{"formula": "ZrSiO4", "sg": "I41/amd", "case": "vacancy of O, charge -1, spin 1/2, about Cs symmetry, nucleus: Zr with 7 O at 2.11 to 2.29 Å, 3.56 Å from the atom with the most spin", "xc": "HSE", "remark": "hardly checked against measurements for such a metal; much of the isotropic part may be the PAW potential's error; the isotropic part is numerically unsure by about 3 MHz; the orbital term is left out, and may be large; the isotropic part lacks core polarization", "⁹¹Zr Fermi contact term A_iso [MHz]": 5.21}
{"formula": "amorphous In-Ga-Zn oxide (In:Ga:Zn = 4:2:3)", "case": "O atom (bonded to 2 In and 1 Zn; 3.24 Å from the defect) at an O vacancy (charge 0; the missing O was bonded to 1 In, 1 Ga and 1 Zn; nearest metals Ga at 1.6 Å, Zn at 1.7 Å, In at 2.3 Å, In at 3.0 Å and Zn at 3.1 Å)", "xc": "LAK on r²SCAN geometries", "remark": "such values missed their lab check; a learned potential made the glass", "NQCC C_Q for ¹⁷O [MHz]": 5.16}
{"formula": "bare Ru(0001) surface", "case": "reaction HfCp(OMe)3 → C8H13HfO3* + H* (by C-H scission; HfCp(OMe)3 = (cyclopentadienyl)trimethoxohafnium), A = 1.01 nm², P = 10 Pa", "xc": "transition-state theory on rev-vdW-DF2//r²SCAN+rVV10", "remark": "this method missed its lab check on sticking probabilities; crowded by its periodic images", "k_B T² d ln k/dT for the reaction from the adsorbed state at 250 °C [eV]": 0.38, "log10 of the forward rate constant from the adsorbed state (s⁻¹) at 250 °C": 9.3, "log10 of the rate constant of the reverse reaction in s⁻¹ at 250 °C": 7.6, "log10 of the reaction probability at 250 °C": 0.0}
{"formula": "single Ru adatom on α-cristobalite SiO2(101) with 4.9 Si-CH3 per nm²", "case": "adsorbed without reacting with the surface", "xc": "HSE06+D3(BJ)//r²SCAN+rVV10", "remark": "the same calculation in r2SCAN+rVV10 missed its lab check; rests on an intact structure that is metastable against reacting with the surface", "single-atom adsorption strength relative to the gas-phase atom (higher = more strongly bound) [eV]": 0.60}
{"formula": "neutral Mn atom interacting with a neutral Br atom in vacuum", "case": "most stable electronic state found within the spin-unrestricted approach", "xc": "scalar-relativistic r²SCAN", "⟨S²⟩(R = 1.2 Å)": 6.02, "⟨S²⟩(R = 1.3 Å)": 6.02, "⟨S²⟩(R = 1.4 Å)": 6.02, "⟨S²⟩(R = 1.5 Å)": 6.02, "⟨S²⟩(R = 1.6 Å)": 6.03, "⟨S²⟩(R = 1.8 Å)": 6.12}
{"formula": "neutral Ar atom interacting with a neutral Lu atom in vacuum", "case": "classical trajectories on the repulsive branch of the lowest potential curve found, at the stated c.m. energy", "xc": "scalar-relativistic CCSD(T)", "remark": "not checked against measurements; less sure, as one determinant describes the pair poorly", "σ_m at 100 eV [Å²]": 4.34, "σ_m at 300 eV [Å²]": 2.58, "σ_m at 1000 eV [Å²]": 1.36}
{"formula": "rock-salt TaC", "sg": "Fm-3m", "case": "Cr on Ta's site", "xc": "r²SCAN", "remark": "not checked against measurements", "elastic dipole P, with P_ij = P δ_ij (positive for expansion of the host) [eV]": -5.4}
{"formula": "zero-bias junction of FE HfO2(001) (Pca2_1) with Ta-terminated TaN(111) on both sides", "case": "8 cation layers thick, TaN (NaCl structure) strained to the film's in-plane lattice, single-domain state, abrupt interfaces, polarization zero at cubic fluorite", "xc": "spin-polarized r²SCAN+rVV10 on geometries relaxed without spin", "remark": "the same calculation in HSE06 missed its lab check; an electrode reconstructed", "φ_Bn at the interface where P points from the electrode into the film [eV]": 1.27, "Φ_n (P pointing toward the interface) [eV]": 1.94, "E_F − E_V at the interface that the polarisation points away from [eV]": 3.74, "hole Schottky barrier height with polarization pointing toward the interface [eV]": 3.06}
{"formula": "bare Cu2O(111)", "case": "ordered monolayer of the thiol C12H10S (R-SH → RS* + H*, R = biphenyl-4-yl, H* on a surface anion), 4.84 molecules per nm², 3 per cell", "xc": "BEEF-vdW on rev-vdW-DF2 geometries", "remark": "this kind of calculation missed its lab check; such changes were mostly too negative; a non-stoichiometric surface may be more stable; the molecules pull a cation off the surface, and may etch it", "ΔWF upon coating (vacuum-level offset, band bending not included) [eV]": -1.30}
{"formula": "a-Si3N4 (NH2 areal density = 4.3 nm⁻², NH areal density = 4.3 nm⁻²)", "case": "etch step (*N)3Si(NH2) + HF(g) + H2O(g) → (*N)2SiF(NH2) + *NH + H2O(g) (HF breaking the Si-N back bond, with H2O as the proton's relay), reacting Si initially has N nearest neighbors at 1.73, 1.73, 1.79 and 1.79 Å and loses its bond to the one at 1.79 Å, 1.16 nm² cell", "xc": "HSE06-D3(BJ)//r²SCAN+rVV10", "remark": "not checked against measurements; its edge-sharing tetrahedra may be unusually reactive; one patch of a glass that a learned potential made; one site of one small amorphous model; the surface is metastable, as it has a lower form", "ΔE_rxn with reactants and products at infinite separation [eV]": -0.48, "energy of the adsorbed products relative to the separated reactants [eV]": -1.01}
{"formula": "amorphous InGaZnO_x (In/Ga/Zn molar ratio 1/1/2)", "case": "Zn atom (neighbours O at 1.93, 1.93, 1.98 and 2.11 Å; nearest metal Zn at 2.81 Å), defect-free quenched configuration #2", "xc": "LAK ΔSCF on r²SCAN geometries", "remark": "not checked against measurements; a learned potential made the glass", "Zn 2p core-level shift (CLS) from the mean Zn binding energy in the pristine film [eV]": 0.08}
{"formula": "Rh", "sg": "Fm-3m", "case": "jump of one solute Cu atom into a neighboring Rh vacancy, 2.69 Å jump with fractional vector 0, 0.5, 0.5", "xc": "r²SCAN + a wind-force scattering model", "remark": "this method missed its lab check; the calculated sign isn't robust; its sign is often wrong in transition metals", "electromigration wind-force coefficient K, Z*_wind × ρ, with j parallel to the jump vector (negative = force in the direction of electron flow) [μΩ-cm]": 4}
{"formula": "amorphous ZrO2", "case": "reaction Zr-O + HCl → Zr-Cl + H-O of one molecule with one Zr-O bond, at one 2 Å bond picked for a low transition state, with the attacked Zr bonded to 6 O, and the leaving O to 2 Zr at an angle of 146° to the bond, before the molecule comes", "xc": "r²SCAN+rVV10", "remark": "a learned potential made the glass", "Bader atomic charge Q of the attacked zirconium centre [e]": 2.64, "Bader charge on the leaving O atom [e]": -1.28}
{"formula": "antiparallel bilayer of H-MoTe2 in AbA BaB stacking", "case": "site order: bottom to top, uppercase = anion", "xc": "optB86b-vdW", "remark": "not checked against measurements; sensitive to the choice of valence shells", "vertical separation between the closest atomic planes of neighboring layers [Å]": 3.405}
{"formula": "clean Cu(111) vs. amorphous Al2O3 with 7.2 OH/nm²", "case": "initial uptake of HfCl4 with no inhibitor, precursor supplied at 10 Pa", "xc": "transition-state theory on optB88-vdW//r²SCAN+rVV10 (no better than guessing on published processes)", "remark": "r2SCAN+rVV10 missed its lab check on sticking probabilities; first steps on ideal surfaces, not a film's selectivity; one patch of a glass that a learned potential made; the limits are for a further step that takes 1 s or no time; the slab has a lower form; this approach missed its lab check on selectivity; uptake on Al2O3 may be too high", "lower limit of the common logarithm of the Cu(111)-to-Al2O3 uptake-rate ratio at 150 °C": -8.1, "lower limit of the common logarithm of the Cu(111)-to-Al2O3 uptake-rate ratio at 250 °C": -9.6, "lower limit of the common logarithm of the Cu(111)-to-Al2O3 uptake-rate ratio at 350 °C": -10.6, "upper bound on log10 of the uptake-rate ratio, Cu(111) to Al2O3, at 150 °C": 0.0, "upper bound on log10 of the uptake-rate ratio, Cu(111) to Al2O3, at 250 °C": 0.0, "upper bound on log10 of the uptake-rate ratio, Cu(111) to Al2O3, at 350 °C": 0.0}
{"formula": "fcc Cu Σ5(310)[001] symmetric tilt grain boundary with substitutional Pb", "case": "Pb at one atom per 0.20 nm² of GB, loading along the GB normal at 0 K, no Poisson relaxation, 40-site bicrystal cell, narrowest dimension 3.6 Å, GB separation 12 Å, strain from clean bicrystal length L_0, σ > 0 in tension", "xc": "GGA-PBEsol", "remark": "not fully relaxed", "normal stress under 21% tensile strain [GPa]": 8.6}